Calculations on freestanding monolayer h-BN with Bi substituted at the N site with r2SCAN+rVV10 (remark: such values missed their lab check) yield an E(+/0) - E_VBM of -0.04 eV, a vacuum-aligned ε(+1/0) of -6.08 eV, an E(0/-) - E_VBM of 4.79 eV and a vacuum-aligned ε(0/-1) of -1.25 eV.

Calculations on Ge on S's site in zinc-blende CdS in F-43m with G0W0 from r2SCAN + r2SCAN relaxation energies (remark: an unsure finite-size correction; not converged with the cell's size; not checked against measurements) yield an E(4+/2+) - E_VBM of 0.88 eV.

With G0W0 from r2SCAN + r2SCAN relaxation energies, we obtain for Si_O in corundum-type Ga2O3 (remark: an unsure finite-size correction; the host's gap may be too narrow; not converged with the cell's size; not checked against measurements) an E(6+/4+) - E_VBM of 2.63 eV and an E(4+/2+) - E_VBM of 3.91 eV.

Calculations on Ge on W's site in free-standing monolayer 2H-WS2 with dielectric-dependent range-separated hybrid r2SCAN (remark: such values missed their lab check) yield an E(+/0) - E_VBM of 0.55 eV, an E_CBM - E(+/0) of 2.38 eV, a vacuum-aligned ε(+1/0) of -5.88 eV, an E(0/-) - E_VBM of 1.46 eV, an E_CBM - E(0/-) of 1.46 eV and a vacuum-aligned ε(0/-1) of -4.97 eV.

Calculations on Ar_i in wurtzite AlN in P63mc with hybrid DFT (HSE06) (remark: the carriers may be the host's own; a lower state may be missing; not converged with the cell's size; the host's gap may be too narrow; this method missed its lab check) yield an E(2+/+) - E_VBM of 1.32 eV, an E_CBM - E(2+/+) of 4.28 eV, an E(+/0) - E_VBM of 1.64 eV and an E_CBM - E(+/0) of 3.95 eV.

Calculations on Zn_Si in 4H-SiC in P63mc (in its lowest form at each charge) with hybrid DFT (HSE06) (remark: the spin is unsure; not checked against measurements) yield an E(0/-) - E_VBM of 0.82 eV, a pressure coefficient of the (0/-1) charge transition level with respect to the valence band edge of 2 meV/GPa and a ∂(E_CBM − ε(0/-1))/∂P of 0 meV/GPa.

Calculations on interstitial Mo in monoclinic HfO2 in P21/c with r2SCAN with HSE06 band edges (remark: a lower state may be missing; less sure for a partly filled d or f shell; the host's gap may be too narrow) yield an E(2+/+) - E_VBM of 3.42 eV, an E_CBM - E(2+/+) of 2.27 eV, an E(+/0) - E_VBM of 4.27 eV and an E_CBM - E(+/0) of 1.41 eV.

Calculations on an adatom of Hf on free-standing monolayer 2H-WSe2 with r2SCAN+rVV10+SOC (remark: such values missed their lab check) yield an E(2+/+) - E_VBM of -0.85 eV, an E_CBM - E(2+/+) of 2.26 eV and a vacuum-aligned ε(+2/+1) of -5.94 eV.

Calculations on Mg on Si's site in diamond cubic Si in Fd-3m (net spin 2 μB at charge 0 and 1 μB at charge -1) with HISS (remark: the spin is unsure; this method missed its lab check) yield an E(0/-) - E_VBM of 0.62 eV and an E_CBM - E(0/-) of 0.79 eV.

With r2SCAN with HSE06 band edges + a hydrogenic model with r2SCAN's band mass, we obtain for Si_In in GaInZnO4 in R3m (remark: the host's gap may be too narrow; this method missed its lab check) an E(+/0) - E_VBM of 3.00 eV and an E_CBM - E(+/0) of 0.03 eV.

With r2SCAN+rVV10+SOC, we obtain for La-for-Mo substitution in a freestanding 2H-phase MoS2 monolayer (remark: such values missed their lab check) an E(-/2-) - E_VBM of 1.78 eV, an E_CBM - E(-/2-) of -0.05 eV and a vacuum-aligned ε(-1/-2) of -4.35 eV.

With hybrid DFT (HSE06), we obtain for a vacancy of Pt beside a vacancy of Se in free-standing monolayer 1T-PtSe2 (remark: an unsure charge correction; such values missed their lab check) an E(2+/+) - E_VBM of -0.41 eV, an E_CBM - E(2+/+) of 2.39 eV, a vacuum-aligned ε(+2/+1) of -6.54 eV, an E(-/2-) - E_VBM of 2.26 eV, an E_CBM - E(-/2-) of -0.29 eV and a vacuum-aligned ε(-1/-2) of -3.87 eV.

Calculations on interstitial Au in wurtzite ZnO in P63mc with DD-RSH-CAM (remark: a lower state may be missing; spin-orbit coupling matters here, and is left out; less sure for a partly filled d or f shell; a charge may not be stable; the host's gap may be too wide; this method missed its lab check) yield an E(3+/2+) - E_VBM of 0.53 eV, an E_CBM - E(3+/2+) of 3.41 eV, an E(2+/+) - E_VBM of 0.59 eV and an E_CBM - E(2+/+) of 3.35 eV.

Calculations on Zn-for-Mo substitution in a freestanding 2H-phase MoSe2 monolayer with r2SCAN+rVV10+SOC (remark: such values missed their lab check) yield an E(-/2-) - E_VBM of 1.76 eV, an E_CBM - E(-/2-) of -0.30 eV and a vacuum-aligned ε(-1/-2) of -3.72 eV.

Calculations on Sr on Zr's site in ZrO2 in Pca21 with hybrid DFT (HSE06) (remark: the host's gap may be too narrow) yield an E(0/2-) - E_VBM of 1.16 eV and an E_CBM - E(0/2-) of 4.37 eV.

With hybrid DFT (HSE06), we obtain for Ta_i in α-Al2O3 (remark: a lower state may be missing; spin-orbit coupling matters here, and is left out; less sure for a partly filled d or f shell; the host's gap may be too narrow; this method missed its lab check) an E(3+/+) - E_VBM of 5.25 eV, an E_CBM - E(3+/+) of 2.86 eV, an E(+/0) - E_VBM of 7.02 eV, an E_CBM - E(+/0) of 1.09 eV, an E(0/2-) - E_VBM of 7.13 eV and an E_CBM - E(0/2-) of 0.98 eV.

With DD-RSH-CAM, we obtain for Re_Si in β-Si3N4 in P63/m (remark: spin-orbit coupling matters here, and is left out; less sure for a partly filled d or f shell) an E(-/4-) - E_VBM of 5.43 eV and an E_CBM - E(-/4-) of 1.45 eV.

Calculations on V_O in quartz (SiO2) in P3221 (net spin 1 μB at charge +1 and 0 μB at charge 0, in a metastable form at charge +1) with DD-r2SCAN (remark: one charge is never the lowest (negative U)) yield an E(+/0) - E_VBM of 3.28 eV and an E_CBM - E(+/0) of 7.30 eV.

With dielectric-dependent range-separated hybrid r2SCAN, we obtain for O2 at the S site of a free-standing CdI2-type (1T) HfS2 monolayer (remark: the same atoms are lower as another defect; such values missed their lab check) an E(2+/0) - E_VBM of 0.38 eV, an E_CBM - E(2+/0) of 2.67 eV and a vacuum-aligned ε(+2/0) of -7.11 eV.

With HSE06 on r2SCAN geometries, we obtain for an excess Al atom in non-crystalline Y2Si2O7 (mean over cells' lowest sites) (remark: not checked against measurements; a learned potential made the glass; a charge between them is left out, as it didn't stay on the guest) an E(3+/+) - E_VBM of 4.32 eV.

With DD-RSH-CAM, we obtain for Fe_Ti in anatase TiO2 (remark: not converged with the cell's size; less sure for a partly filled d or f shell; a charge may not be stable; this method missed its lab check) an E(-/2-) - E_VBM of 4.11 eV and an E_CBM - E(-/2-) of 0.55 eV.

Calculations on Te interstitial impurity inside a free-standing trigonal-prismatic (2H) WTe2 monolayer with hybrid DFT (HSE06) (remark: the same atoms are lower as another defect; such values missed their lab check) yield an E(+/0) - E_VBM of 0.44 eV, an E_CBM - E(+/0) of 1.09 eV, a vacuum-aligned ε(+1/0) of -4.56 eV, an E(0/-) - E_VBM of 1.38 eV, an E_CBM - E(0/-) of 0.15 eV and a vacuum-aligned ε(0/-1) of -3.62 eV.

Calculations on interstitial Zn in rutile SnO2 in P42/mnm with HSE06 + a hydrogenic model with r2SCAN's band mass (remark: a lower state may be missing; the host's gap may be too narrow; this method missed its lab check) yield an E(2+/+) - E_VBM of 2.76 eV, an E_CBM - E(2+/+) of 0.10 eV, an E(+/0) - E_VBM of 2.84 eV and an E_CBM - E(+/0) of 0.03 eV.

With G0W0 from r2SCAN + r2SCAN relaxation energies, we obtain for Au_Al in ordered In0.125Al0.875N in Cm (an ordered alloy, on the 4b site with 4 N neighbours at a mean 1.90 Å) (remark: spin-orbit coupling matters here, and is left out; less sure for a partly filled d or f shell; a lower state may be missing; the host's gap may be too narrow; not converged with the cell's size; not checked against measurements) an E(0/-) - E_VBM of 1.97 eV.

With rev-vdW-DF2, we obtain for F substituting for S in free-standing monolayer 1T-SnS2 (remark: depends on the cell's size; a carrier spreads over the cell; such values missed their lab check) an E(+/0) - E_VBM of 1.09 eV, an E_CBM - E(+/0) of 0.39 eV and a vacuum-aligned ε(+1/0) of -5.85 eV.

Calculations on a single F atom adsorbed on the Se side of free-standing 2H Janus MoSSe monolayer with hybrid DFT (HSE06) (remark: such values missed their lab check) yield an E(+/0) - E_VBM of 0.34 eV, an E_CBM - E(+/0) of 1.76 eV, a vacuum-aligned ε(+1/0) of -5.72 eV, an E(0/-) - E_VBM of 0.86 eV, an E_CBM - E(0/-) of 1.24 eV and a vacuum-aligned ε(0/-1) of -5.20 eV.

Calculations on Zn_Ga defect in a free-standing GaSe monolayer with r2SCAN+rVV10+SOC (remark: such values missed their lab check) yield an E(+/0) - E_VBM of 0.02 eV, an E_CBM - E(+/0) of 2.55 eV, a vacuum-aligned ε(+1/0) of -6.04 eV, an E(0/-) - E_VBM of 0.83 eV, an E_CBM - E(0/-) of 1.74 eV and a vacuum-aligned ε(0/-1) of -5.23 eV.

With hybrid DFT (HSE06), we obtain for F on O's site in HfZrO4 in P-1 (an ordered alloy, on the 2i site with 1 Hf + 2 Zr + 1 O neighbours at a mean 2.20 Å) (remark: the host's gap may be too narrow; this method missed its lab check) an E(+/0) - E_VBM of 5.22 eV and an E_CBM - E(+/0) of 0.23 eV.

Calculations on the F_N-Al_Ga associate in wurtzite GaN (in its lowest form at each charge) with DFT (r2SCAN) (remark: its two charges lie on unlike sites or axes; not checked against measurements) yield an E(2+/0) - E_VBM of 1.98 eV, a pressure coefficient of the (+2/0) charge transition level with respect to the valence band edge of -6 meV/GPa and a ∂(E_CBM − ε(+2/0))/∂P of 42 meV/GPa.

With hybrid DFT (HSE06), we obtain for Zr on Ga's site in zinc-blende GaP in F-43m (remark: less sure for a partly filled d or f shell; this method missed its lab check) an E(+/0) - E_VBM of 1.30 eV, an E_CBM - E(+/0) of 0.96 eV, an E(0/-) - E_VBM of 1.99 eV and an E_CBM - E(0/-) of 0.27 eV.

Calculations on S adatom on a freestanding 1T-phase PtS2 monolayer with rev-vdW-DF2 (remark: such values missed their lab check) yield an E(+/0) - E_VBM of -0.34 eV, an E_CBM - E(+/0) of 2.10 eV, a vacuum-aligned ε(+1/0) of -6.90 eV, an E(0/-) - E_VBM of 2.21 eV, an E_CBM - E(0/-) of -0.45 eV and a vacuum-aligned ε(0/-1) of -4.36 eV.

With DFT (r2SCAN), we obtain for O_i defect in amorphous In-Ga-Zn oxide, cation ratio In:Ga:Zn = 1:2:1 (at a site where it rests at charge 0 as a peroxide ion, with O bonded to Ga at 1.93 Å, Zn at 2.11 Å, and O bonded to Ga at 1.93 Å, In at 2.23 Å) (remark: a learned potential made the glass; not checked against measurements, and a related check on crystals missed; one site in one model) an E(0/2-) - E_VBM of 0.70 eV.